Simulation summary

PBEsol gives ruthenium at the Σ17 (410)[001] symmetric tilt grain boundary in fcc copper (substitutional at Cu site, 3.79 solute atoms/nm²) (remark: the functionals differ on the solute's moment) a Ru dopant magnetic moment of 0.00 μ_B.